DFT results

Within GGA-PBE, Nb4BiAgO12 [P-1] is found to have a ΔEf of -2.27 eV/atom.
Within MACE-MPA-0 (machine-learned potential), InGaPAs [R3m] is found to have a ΔEf of -0.25 eV/atom.
Pb4STe3 [Pm] was studied in MACE-MPA-0 (machine-learned potential), where its ΔEf equals -0.44 eV/atom.
Hg3Mg2Se5 [Imm2] was studied in SevenNet-l3i5 (machine-learned potential), where its ΔEf equals -0.60 eV/atom.
FeVP8 [C2/c] was studied in GGA-PBE, where its ΔEf equals -0.30 eV/atom.
Within r²SCAN, Ag3YBr6 [Fm-3m] is found to have a ΔEf of -0.88 eV/atom.
Within MACE-MPA-0 (machine-learned potential), TlSbGe2N4 [I-4] is found to have a ΔEf of 0.34 eV/atom.
GaIn2As3 [P3m1] was studied in GGA-PBEsol, where its ΔEf equals -0.21 eV/atom.
Ba2TeO5 [C2/c] was studied in LAK (remark: doubtful: it includes the strain energy of another functional's geometry), where its ΔEf equals -2.32 eV/atom.
CdSn3Cu2O6 [P4mm] was studied in PBE+D3(BJ), where its ΔEf equals -0.91 eV/atom.
Within r²SCAN, In2Zr4CN [P-3m1] (remark: doubtful: it includes the strain energy of another functional's geometry) is found to have a ΔEf of -1.06 eV/atom.
PbSn2Se3 [P-3m1] was studied in GGA-PBEsol, where its ΔEf equals -0.47 eV/atom.